{"compound": "RhH(PF3)4 adsorbed on Si-terminated MnP-type RhSi(011) (axes b < a < c) precovered with 5.1 I per nm²", "system": "surface cell area 1.58 nm²", "method": "rev-vdW-DF2", "remark": "the search may have missed a lower arrangement of the layer", "largest Rh-P bond length inside the adsorbate [Å]": 2.25, "largest F-P bond length inside the adsorbate [Å]": 1.58, "internal Rh-H bond length of the adsorbate [Å]": 1.61}
{"compound": "RhH(PF3)4 adsorbed on Rh(111) precovered with 5.1 P per nm²", "system": "1.57 nm² cell", "method": "rev-vdW-DF2", "largest Rh-P bond length inside the adsorbate [Å]": 2.25, "largest F-P bond length inside the adsorbate [Å]": 1.58, "internal Rh-H bond length of the adsorbate [Å]": 1.61}
{"compound": "Rh(CH3CH(CH2)CH3)(PF3)2 adsorbed on Al/Rh-terminated RhAl(110)", "method": "rev-vdW-DF2", "largest Rh-P bond length inside the adsorbate [Å]": 2.21, "largest F-P bond length inside the adsorbate [Å]": 1.60}